antipolar orthorhombic (Pbca) Hf0.5Zr0.5O2 with Al on 6.25% of the cation sites and compensating vacancies on 1.56% of the O sites, clamped to the polar phase's (001) plane at +3% biaxial strain, in its own lowest orientation, one quasi-random Hf15Zr15Al2O63 cell by r²SCAN+rVV10 => volume per cation site 34.01 Å³, mean in-plane stress (positive if tensile) 11.0 GPa
gaseous FeCl2(CO)2, name: dicarbonyldichloroiron by ωB97M-V without VV10//ωB97X-D3(BJ) (remark: not checked against measurements) => mean static electronic polarizability 12.6 Å³